## trigonal Co$_2$AlSi$_2$(01$\bar{1}$1)/tetragonal Bi$_2$OS$_2$(001) interface
r²SCAN+rVV10 results
remark: this method failed a lab check: work of separation
ideal work of separation (W$_{sep}$): 0.96 J m-2

## cubic LuPd(111)/hexagonal K$_3$As(0001) interface
r²SCAN+rVV10 results
minimum interfacial distance: 2.86 angstrom
interface dipole Δ: 1.88 eV

## cubic Pd$_3$Sn(110)/cubic BAs(110) interface
r²SCAN+rVV10 results
remark: this method failed a lab check: work of separation
ideal work of separation (W$_{sep}$): 2.31 J m-2

## HfW$_2$/AlGaN$_2$(10$\bar{1}$0) Schottky junction
r²SCAN with HSE06 band edges results
remark: this method failed its lab check
electron barrier height: 1.64 eV
hole barrier height: 2.55 eV